Computed values

When tetragonal ScGaAlN3 [I4mm] is calculated with MACE-MPA-0 (machine-learned potential), the formation energy per atom is -0.99 eV per atom.

We ran GGA-PBEsol on tetragonal ZnIn2Te4 [I-4] and found that its formation energy per atom is -0.32 eV per atom.